Simulation summary

rhombohedral bismuth (R-3m), ε_[1-100] = -1.5%, uniaxial by r²SCAN (remark: doubtful) → density of states within about 0.2 eV of the Fermi level 0.049 states/eV per atom